DFT results

HfCo6Ga5 (space group Cmmm), (010) surface, 12.2 Å film by PBEsol+DMFT → largest persistent d-electron local moment in the paramagnet 0.643 μ_B, maximum short-time (τ = 0) d-shell moment 1.532 μ_B, quasi-particle mass in units of the bare band mass 1.819
La2Sb (space group Pnma), (100) surface, 10.3 Å film by DFT-PBEsol → surface formation energy 0.98 J/m2
monoclinic As₂Zn, substitutional Au impurity at the Zn site (site 1 of 2), 1/16 substitution by DFT (LDA) (remark: doubtful: it includes the strain energy of another functional's geometry) → substitutional energy 0.84 eV
hexagonal CaGaPt (space group P6̄m2), (112̄0)-oriented surface, thickness t = 10.7 Å by MS-PBEl → theoretical VBM–CBM gap 0.00 eV
monoclinic AlAs₇Ga₆ (space group C2), neutral Al-on-Ga antisite defect (site 2 of 3), 56 atoms per supercell, pure elements as reference by DFT-r2SCAN → energy of formation -0.34 eV
trigonal BaNb₂O₈Zr (space group P3̄m1) by HLE16 → theoretical minimum direct band gap 4.011 eV
monoclinic HgLi₂S₃SnTe (space group Cm) by DFT-HSE06 → directionally averaged hole effective mass (harmonic mean) 0.835 m₀
tetragonal CuHf₄Zn₃ (space group P4/mmm), (110)-oriented surface, thickness t = 4.6 Å by r2SCAN+D3(BJ) → work function 4.01 eV
hexagonal CaSiZn (space group P6₃/mmc), substitutional Li impurity at the Zn site, 1/8 substitution by DFT (LDA) (remark: doubtful: it includes the strain energy of another functional's geometry) → substitutional energy 0.44 eV
MgCd3Hg4Te8 (space group Pmm2), neutral Hg-on-Cd antisite (site 1 of 3), 32-atom cell by DFT-HSE06 → theoretical max. energy gap near EF 0.569 eV, theoretical energy gap between occupied and unoccupied states 0.569 eV
cubic Zr (space group Fm3̄m), substitutional W impurity, 1/27 substitution by DFT-r2SCAN → DOS near EF (about ±0.4 eV) 1.404 states/eV per atom
orthorhombic Co₅Ti₃ (space group Cmmm), substitutional Mg impurity at the Ti site (10-fold site), 1/12 substitution by DFT-PBEsol → DOS near EF (about ±0.4 eV) 0.855 states/eV per atom, degree of spin polarisation around EF -18.24 %, net spin magnetisation per cell 3.678 μ_B, largest local magnetic moment (spin contribution) 0.750 μ_B
InGaSTe (space group P-6m2), Sb substituting for Te, 1 in 8 by PBEsol+D3(BJ) (remark: doubtful: it includes the strain energy of another functional's geometry) → substitutional energy 0.88 eV
orthorhombic Fe₄Ni₅Pd (space group Pmmm), (110)-oriented surface, thickness t = 8.2 Å by DFT-PBEsol → work function 5.03 eV
trigonal Cd₄HgS₆Zn (space group P3m1) by DFT-HSE06 → theoretical max. energy gap near EF 1.685 eV, theoretical energy gap between occupied and unoccupied states 1.685 eV
tetragonal GaNbZr (space group I4/mmm), (100)-oriented surface, thickness t = 7.6 Å by DFT-r2SCAN → mean NN distance 2.734 Å, distance between the top and bottom atomic planes of the slab 6.181 Å, shortest nearest-neighbor distance 2.676 Å